compound & system & method & remark & result \\
\hline
reaction Ir(EtCp)(cod)* + O* → Ir(cyclo[CCH2CH2CHCHCH2CH2CH])(EtCp)* + OH* on Ir(111) & cod: 1,5-cyclooctadiene & harmonic transition-state theory on r2SCAN+rVV10//rev-vdW-DF2 & the same calculation in rev-vdW-DF2 missed its lab check on barriers; a lower path, on which other bonds change too, may exist & 200 °C forward rate constant per site at unit coverages, log10(k/s⁻¹) 4.5; 300 °C forward rate constant per site at unit coverages, log10(k/s⁻¹) 6.0; 400 °C forward rate constant per site at unit coverages, log10(k/s⁻¹) 7.0; log10 of the reverse rate constant in s⁻¹ at 300 °C, per site at unit coverages -16.8 \\
the reaction O2* → 2 O* on Rh(211) precovered with 16.9 O per nm² & 1.07 nm² cell & harmonic transition-state theory on rev-vdW-DF2 & this method missed its lab check on clean surfaces' barriers; the surface itself rearranges; the layer rearranges into a higher form than its reference, and a lower one may exist; the layer has a lower arrangement that the search missed; may include a further rebuilding of the surface; the layer is metastable & log₁₀ of the forward rate constant kf (s⁻¹) at 200 °C 8.6; log₁₀ of the forward rate constant kf (s⁻¹) at 300 °C 9.4; log₁₀ of the forward rate constant kf (s⁻¹) at 400 °C 10.0 \\
the reaction Mo(NH)Cl4* → MoNCl4* + H* on Mo/N-terminated β-Mo2N(001) & - & harmonic transition-state theory on rev-vdW-DF2 & this method missed its lab check on barriers; only an estimate, as no saddle converged; further bonds break past the saddle & log₁₀ of the forward rate constant kf (s⁻¹) at 200 °C -2.0; log₁₀ of the forward rate constant kf (s⁻¹) at 300 °C 0.9; log₁₀ of the forward rate constant kf (s⁻¹) at 400 °C 2.9; log10 of the reverse rate constant in s⁻¹ at 300 °C, per site at unit coverages 1.5 \\
dissociation of adsorbed CH3CCHC(CH2)O into adsorbed CH2CCHC(CH2)O and H on Mo(110) & - & harmonic transition-state theory on optB88-vdW//rev-vdW-DF2 & the same calculation in rev-vdW-DF2 missed its lab check on barriers & log₁₀ of the forward rate constant kf (s⁻¹) at 200 °C 8.3; log₁₀ of the forward rate constant kf (s⁻¹) at 300 °C 9.1; log₁₀ of the forward rate constant kf (s⁻¹) at 400 °C 9.7; log10 of the reverse rate constant in s⁻¹ at 300 °C, per site at unit coverages 6.6 \\
the reaction HCN* → CH* + N* on Ru(10-11) & - & harmonic transition-state theory on optB88-vdW//rev-vdW-DF2 & the same calculation in rev-vdW-DF2 missed its lab check on barriers & log₁₀ of the forward rate constant kf (s⁻¹) at 200 °C 3.9; log₁₀ of the forward rate constant kf (s⁻¹) at 300 °C 5.6; log₁₀ of the forward rate constant kf (s⁻¹) at 400 °C 6.7; log10 of the reverse rate constant in s⁻¹ at 300 °C, per site at unit coverages -4.3; log10 of the reaction probability per gas-surface collision at 300 °C 0.0 \\
surface decomposition of CH3C(CH3)O* to CH3CCH3* + O* on the Si termination of TiSi2(111) in the C54 phase & - & harmonic transition-state theory on r2SCAN+rVV10//rev-vdW-DF2 & the same calculation in rev-vdW-DF2 missed its lab check on barriers & log₁₀ of the forward rate constant kf (s⁻¹) at 200 °C 8.2; log₁₀ of the forward rate constant kf (s⁻¹) at 300 °C 9.1; log₁₀ of the forward rate constant kf (s⁻¹) at 400 °C 9.7; log10 of the reverse rate constant in s⁻¹ at 300 °C, per site at unit coverages 3.3; log10 of the reaction probability per gas-surface collision at 300 °C -0.1 \\
*Al(CH3)3 + *RhCl(CO)2 → *Al(CH3)3Cl + *Rh(CO)2 on the mixed Al/Rh-terminated RhAl(110) surface & - & harmonic transition-state theory on optB88-vdW//rev-vdW-DF2 & the same calculation in rev-vdW-DF2 missed its lab check on barriers & 200 °C forward rate constant per site at unit coverages, log10(k/s⁻¹) 10.2; 300 °C forward rate constant per site at unit coverages, log10(k/s⁻¹) 10.7; 400 °C forward rate constant per site at unit coverages, log10(k/s⁻¹) 11.0 \\